Calculated properties

r²SCAN's bands fitted to HSE06's (with spin-orbit coupling) run on NaAlSbAs3 [Pnma], temperature: 600, bands: hse06, carriers: electrons, doping: 19 finished: bandgap of the input band structure (HSE06 with SOC) = 0.57 eV
r²SCAN's bands fitted to HSE06's (with spin-orbit coupling) run on Cd2Te3O8 [C2] finished: bandgap of the input band structure (HSE06 with SOC) = 4.53 eV
r²SCAN's bands fitted to HSE06's (with spin-orbit coupling) run on SrNb2O4 [Pbcm] finished: bandgap of the input band structure (HSE06 with SOC) = 1.86 eV
r²SCAN's bands fitted to HSE06's (with spin-orbit coupling) run on BiSbTe4 [P3m1], temperature: 600, bands: hse06, carriers: holes, doping: 19 finished: bandgap of the input band structure (HSE06 with SOC) = 0.16 eV
r²SCAN's bands fitted to HSE06's (with spin-orbit coupling) run on α-germanium(II) telluride [R3m] finished: bandgap of the input band structure (HSE06 with SOC) = 0.61 eV
r²SCAN's bands fitted to HSE06's (with spin-orbit coupling) run on Ag2ZnSiTe4 [I-4], temperature: 900, bands: hse06, carriers: holes, doping: 19 finished: bandgap of the input band structure (HSE06 with SOC) = 1.38 eV
r²SCAN's bands fitted to HSE06's (with spin-orbit coupling) run on Ba2SiSb2As2 [Fdd2], temperature: 300, bands: hse06, carriers: electrons, doping: 19 finished: bandgap of the input band structure (HSE06 with SOC) = 0.72 eV
r²SCAN's bands fitted to HSE06's (with spin-orbit coupling) run on KGeSb [P6_3mc], temperature: 300, bands: hse06, carriers: electrons, doping: 19 finished: bandgap of the input band structure (HSE06 with SOC) = 0.71 eV